| Crystal | Case | Functional | Net spin on the atom (in its Voronoi cell) [electrons] |
|---|---|---|---|
| baddeleyite-type hafnium oxide | F_O-Lu_Hf associate, charge -1, spin 1/2, on the O site with 3 Hf at a mean 2.08 Å, about C1 symmetry, nucleus: Lu with 6 O at 2.14 to 2.32 Å and 1 F at 2.23 Å, part of the defect, 4.22 Å from the atom with the most spin | r²SCAN on HSE06 geometries | 0.000 |